BaAc4NiS4 in Pmmn
functional: r²SCAN
E_form: -1.88 eV per atom

Hf12Ti5N18 in P-3m1
functional: r²SCAN
E_form: -1.85 eV per atom

CoGa2 in Fddd
functional: r²SCAN
E_form: -0.04 eV per atom

VO2 (vanadium dioxide) in Cmcm
functional: r2SCAN+U
E_form: -2.44 eV per atom
experiment: VO2 (P21/c): formation enthalpy = -716.1 kJ/mol (298 K)

Sr3PtTi2O9 in P-3c1
functional: r²SCAN
E_form: -2.90 eV per atom

Ag2Si2O5 in I4/mcm
functional: r²SCAN
E_form: -2.01 eV per atom

MgBeF4 in I4_1/a
functional: HSE
E_form: -3.44 eV per atom

ScSe2 in C2/m
functional: r²SCAN
E_form: -1.58 eV per atom

Mg4NbRh4Zn in Cmmm
functional: r²SCAN
E_form: -0.51 eV per atom

Tl8Al4Si2Te3Se11 in P1
functional: r²SCAN
E_form: -0.68 eV per atom

Mo2Ir2B in P63/mmc
functional: r²SCAN
E_form: -0.08 eV per atom

Li4Ir3Al5 in Imm2
functional: r²SCAN
E_form: -0.70 eV per atom

B2TeO6 in P2_1/c
functional: r2SCAN+D4
E_form: -1.84 eV per atom

PdPtTlIn in Cmcm
functional: GGA-PBEsol
E_form: -0.30 eV per atom

Ra3SnO in P6_3/mmc
functional: HSE
E_form: -1.25 eV per atom

Cr2GeC in Cmcm
functional: r²SCAN
E_form: 0.11 eV per atom

ScTaC2 in R-3m
functional: r²SCAN
E_form: -0.83 eV per atom

Rh5Bi8 in P2/m
functional: r2SCAN+rVV10
E_form: -0.19 eV per atom

W4(AsN2)(N3)23 in P1
functional: HSE06+D3
E_form: 0.68 eV per atom

KBa16Bi7In7IO48 in F-43m
functional: r2SCANh
E_form: -2.07 eV per atom

LaEu2 in R-3m
functional: r2SCAN+rVV10
E_form: 0.00 eV per atom

ZrPH in P4/nmm
functional: r²SCAN
E_form: -0.93 eV per atom

BeSi5As2 in P-4m2
functional: r²SCAN
E_form: -0.14 eV per atom

Ni5SiBi in I4/mmm
functional: r²SCAN
E_form: -0.17 eV per atom